Calculated properties

MgO in Fm-3m, S on O's site, charge +1, spin 1/2, about D2h symmetry, nucleus: Mg with 5 O at 1.94 to 2.14 Å and 1 S at 2.32 Å, 2.32 Å from the atom with the most spin, mean of 4 alike by r2SCAN on HSE06 geometries => ²⁵Mg quadrupolar coupling constant C_Q -6.51 MHz, Voronoi spin population of the atom 0.009 electrons
CHNH_ads → HCN_ads + H_ads on aluminum-terminated Ni2Al3(10-11) by optB88-vdW//rev-vdW-DF2 (remark: not checked against measurements) => reaction energy with each species adsorbed separately 0.10 eV
α-cristobalite SiO2(101) with 4.9 single silanols per nm², reaction O-InMe2* + tBuOH → O-InMe(OtBu)* + CH4 (co-reactant's ligand exchange; following O-H* + InMe3 → O-InMe2* + CH4; the grafted In is bonded to one O and one OH of the surface), 1.63 nm² cell by transition-state theory on rev-vdW-DF2//r2SCAN+rVV10 (remark: r2SCAN+rVV10 missed its lab check on barriers) => log10(k/s⁻¹) from the adsorbed state at 100 °C -2.2, log10(k/s⁻¹) from the adsorbed state at 200 °C 1.1, log10(k/s⁻¹) from the adsorbed state at 300 °C 3.2, log10(k/s⁻¹) from the adsorbed state at 400 °C 4.8
rutile stannic oxide in P42/mnm, point defect Hg_Sn, charge +1, spin 1/2, about C2h symmetry, nucleus: Sn with 6 O at 2.03 to 2.09 Å, 2.03 Å from the atom with the most spin, mean of 2 alike by DD-PBE0 on HSE06 geometries (remark: the isotropic part lacks core polarization) => isotropic ¹¹⁹Sn hyperfine coupling constant A_iso 184 MHz, anisotropic part (A∥ − a)/2 of the ¹¹⁹Sn hyperfine interaction -2.10 MHz
monoclinic hafnia in P21/c, W_Hf-v_O associate, O site with 3 Hf ligands, mean bond length 2.08 Å, net spin moment 2 μB when the charge is 0 and 3 μB when it is -1, metastable geometry at charge 0 by HISS (remark: such barriers missed their lab check, and real ones can be far lower) => ΔE_b for electron capture, q = 0 (classical, from potential energy curves along the configuration coordinate) 0.07 eV, activation barrier for capture of an electron at charge 0, Marcus model 0.06 eV
corundum (Al2O3), Bi replacing Al, charge +1, spin 1/2, about C3 symmetry, nucleus: Al with 6 O at 1.80 to 1.98 Å, 2.96 Å from the atom with the most spin, mean of 3 alike by HSE (remark: the isotropic part lacks core polarization) => principal ²⁷Al hyperfine coupling of smallest magnitude -3.90 MHz, ²⁷Al principal hyperfine constant A_ii (middle in magnitude) -4.65 MHz, principal ²⁷Al hyperfine coupling of largest magnitude -5.04 MHz
aluminum nitride, point defect Cr_Al, charge +2, spin 1/2, about Cs symmetry, nucleus: Cr with 4 N at 1.79 to 1.81 Å, part of the defect and with the most spin by PBEsol on HSE06 geometries (remark: transition-metal guests' couplings missed their lab check; the orbital term is left out, and may be large) => isotropic ⁵³Cr hyperfine coupling constant 21.1 MHz, ⁵³Cr dipolar hyperfine coupling A_dip (A∥ = A_iso + 2A_dip) 22.0 MHz
ordered Hf0.5Zr0.5O2 in Pc, Ta_Hf-Y_Hf associate, polar orthorhombic phase, Hf and Zr in alternate (001) planes, charge +1, spin 1/2, about C1 symmetry, nucleus: Ta with 7 O at 1.93 to 2.20 Å, part of the defect, 4.32 Å from the atom with the most spin by DD-PBE0 on HSE06 geometries (remark: transition-metal guests' couplings missed their lab check; a lower, rearranged state exists; the isotropic part lacks core polarization) => dipolar hyperfine coupling constant of ¹⁸¹Ta (T in A∥ = a_iso + 2T) 0.38 MHz
magnesium aluminum oxide spinel in Fd-3m, point defect Y_Mg by r2SCAN with HSE06 band edges + a polaron self-interaction correction (remark: such peaks were too low in GaN; this method missed its lab check on levels) => E_em (radiative h⁺ capture, initial charge 0) 5.82 eV
pristine Rh(111), band of the C-H stretch of CH3 bonded to two Rh (the higher in wavenumber of 2 such; one mode per cell) at the reacting site after the step AlMe3 → AlMe2* + Me*, 1.0 nm² surface cell by rev-vdW-DF2 (remark: the product may have lower forms) => average bond length for the stretching mode 1.104 Å
lanthanum- and titanium-doped Pca2_1 Hf0.5Zr0.5O2 with the two dopants on 12.5% and 6.25% of the cation sites respectively and 3.12% of the O sites vacant for charge compensation, 0 GPa, Hf13Zr13La4Ti2O62 quasirandom supercell, single configuration, single domain, 1-axis on the long axis, 3-axis on the polarization vector as defined from cubic fluorite by GGA-PBEsol (remark: not checked against measurements; functionals disagree widely) => 33 component of the piezoelectric strain tensor d 0.0 pm/V, effective d33,f of a film clamped by its substrate, along c -0.04 pm/V
parallel bilayer of GaSe-type AlSe on GaSe in AbbA CaaC stacking, site letters run upward, cations lowercase and anions uppercase, layers constrained to equal in-plane lattice constants by HSE06 on r2SCAN+rVV10 geometries (remark: not checked against measurements) => valence band edge E_v relative to the upper vacuum level (at fractional position 0.18 along the line from Γ to K) -6.022 eV, VBM weight on layer 1 from the bottom 61 %, VBM weight on layer 2 from the bottom 39 %, CBM at M vs. vacuum (top surface) -3.733 eV, projected weight of the lowest-energy conduction band state on layer 1 from the bottom 16 %, projected weight of the lowest-energy conduction band state on layer 2 from the bottom 84 %
a-Ta2O5, reaction Ta-O + H2S → Ta-SH + H-O of one molecule with one Ta-O bond, bond with min. E_TS among those tested by rev-vdW-DF2 on r2SCAN+rVV10 geometries (remark: barely checked against measurements; a learned potential made the glass; probably about 0.2 eV too low, to judge by coupled cluster on molecules; the search is unsure in glasses with a metal; not counting bonds whose product is barely a minimum; the attacked bond doesn't fully break; a higher saddle may lie on the way; includes the molecule's move from another atom, where it may react more easily) => E_TS − E(lowest state of the molecule beside the bond) 0.76 eV
A-lanthana, point defect Sb_La, M_tot = 1 μ_B at q = +1, M_tot = 0 μ_B at q = 0 by r²SCAN (remark: one charge is never the lowest (negative U); this method missed its lab check) => (+1/0) donor level above the valence band 1.16 eV, (+1/0) donor level below the conduction band 3.07 eV
transition state of the gas-phase protolysis MoCp2Cl2 + HI → MoCpCl2I + CpH, spin multiplicity 1, reaction step 1/2 by ωB97X-D3(BJ) => r_H–C (bond formed during the reaction) 1.36 Å, hydrogen-carbon bond order from Mayer analysis for the bond that the reaction forms 0.43
an extra N atom in amorphous TaC, in one cell, at the highest saddle of the easiest endless path, with nearby atoms C 1.46, Ta 1.93, Ta 1.96, Ta 2.46 Å away, without zero-point energy by r²SCAN (remark: not checked against measurements; for H in metallic glasses such barriers are mostly above the measured ones; a learned potential made the glass) => per-atom permeation barrier relative to gaseous N2 2.02 eV
aluminum arsenide in F-43m, recoiling Al atom, struck atom coordinated to 4 As, 144 atoms per cell, 0 K, momentum transfer along [1 1 0.17], 28° off the direction to a bonded atom, Al lying 4.0 Å downrange at a lateral offset of 0.5 Å by r2SCAN molecular dynamics (remark: not checked against measurements) => E_stored (relaxed defects, E_PKA = 17.2 eV) 5.43 eV
acetic acid adsorbed on GaN(0001), with H on three in four of the top Ga atoms, undissociated, 0.95 molecules/nm² by rev-vdW-DF2//r2SCAN+rVV10 (remark: not checked against measurements; the slab has an unscreened polarization field; at best metastable, as a reacted form is lower in r2SCAN+rVV10) => E_slab+ads − E_slab − E_ads,free -1.40 eV
Ir in Fm-3m, cleavage through a sheet of Ca on Ir sites in the (111) plane, 3.91 Ca per nm² or 1 per 4 primitive cells of the plane, neutral cell, cut between atomic planes 2.22 Å apart by r²SCAN => tensile stress across the cleavage plane when rigidly opened by 0.25 Å 31.4 GPa, tensile stress across the cleavage plane when rigidly opened by 0.45 Å 37.0 GPa, tensile stress across the cleavage plane when rigidly opened by 0.65 Å 34.8 GPa, tensile stress across the cleavage plane when rigidly opened by 0.9 Å 28.2 GPa, tensile stress across the cleavage plane when rigidly opened by 1.4 Å 15.0 GPa, tensile stress across the cleavage plane when rigidly opened by 2.2 Å 4.61 GPa
rearranged form of amorphous Si3N4 with NH2 and NH, after adsorbing 3.4 HCl per nm², removal of one surface atom as NH3(g), 1.16 nm² cell by RPBE//r2SCAN+rVV10 (remark: not checked against measurements; a rebuilt layer, which a real surface needn't reach; an upper bound; one patch of a glass that a learned potential made; the starting surface has a lower form) => E_rem, lowest value among the sites found, any ligands sourced from the surface 0.48 eV
the intermediate in the aqueous cleavage of the Al-P bond of AlCl2(H2O)-PH2 (a cluster model of AlP) by water, 3 further explicit waters, in pure water, hydrolysis; at this point: with the bond whole and no new group other than water on the metal by B3LYP-D4/C-PCM => Al–P distance to the leaving group 2.600 Å
zinc telluride, vanadium-on-Zn substitution, Δμ_i = 0 for all elements, relative to the elemental phases by r2SCAN+rVV10 with HSE06 band edges (remark: not checked against measurements) => E_form (E_F at midgap) 0.95 eV, favored charge state for the Fermi level at the gap center 0.00 e
the gas-phase ligand exchange InF3 + TiCl4 → InClF2 + TiCl3F by PW6B95-D3(BJ)//ωB97X-D3(BJ) (remark: not checked against measurements) => reaction enthalpy ΔH_r (298 K) -83.2 kJ mol⁻¹
4H-silicon carbide, C_Si-v_Si associate, on a hexagonal Si lattice site and a quasi-cubic Si lattice site, respectively, total spin moment 3 μB in the -1 charge state and 2 μB in the -2 charge state by DD-r2SCAN (remark: the spin is unsure; such values missed their lab check) => vertical luminescence energy for conduction-band electron capture, initial defect charge -1 0.61 eV, vertical optical ionization energy, electron to the conduction band, initial charge state -2 1.29 eV, vertical optical emission energy, defect to valence band, charge -2 before capture 2.22 eV, vertical excitation energy from the VBM to the defect level, initial charge state -1 2.89 eV